GeTa3Se6 in P6322, no spin by r2SCAN meta-GGA => ρ_calc 8.19 g/cm³, crystal binding energy relative to isolated atoms 5.04 eV per atom, D(E_F) 0.31 per eV per atom
caesium tetraiodoaluminate in I4_1/a, tetragonal by DFT (PBE) => V/N 54 Å3/atom
Tl2Bi3O4Br3 in P4/mmm, tetragonal by HSE06 hybrid DFT => computed direct gap E_g^dir 2.71 eV
HoPt4Sb in F-43m, cubic by r2SCAN meta-GGA => ΔE_f -0.7 eV per atom
AgAuF5 in Imma, orthorhombic by r2SCAN meta-GGA => max. atomic moment 0.47 μB, μ_0M 0.00 T, FM stabilisation energy against the most favourable competing order -79 meV per magnetic atom
Mn2Ir4ZnGa in P4/mmm, tetragonal by r2SCAN meta-GGA => computed electronic band gap 0.0 eV
NaCaP in P-62m, hexagonal by r2SCAN meta-GGA => V/N 23 Å3/atom
MgMnVTe3 in Amm2 by r2SCAN meta-GGA => max. atomic moment 4.40 μB, μ_0M 0.00 T, FM stabilisation energy against the most favourable competing order -102 meV per magnetic atom
Na3WCl6 in P-31c, trigonal by r2SCAN meta-GGA => ΔE_f -1.6 eV per atom
Cs2K3Zn5As5 in Amm2, orthorhombic by HSE06 hybrid DFT => computed direct gap E_g^dir 1.17 eV
BeWCl5 in C2/m, monoclinic by r²SCAN+U+rVV10 => max. atomic moment 1.89 μB, μ_0M 0.00 T, FM stabilisation energy against the most favourable competing order -42 meV per magnetic atom
Th3SbN3F3 in R3m, rhombohedral by r²SCAN+rVV10 => ρ_calc 8.64 g/cm³, formation energy with respect to competing phases 42 meV per atom, crystal binding energy relative to isolated atoms 6.71 eV per atom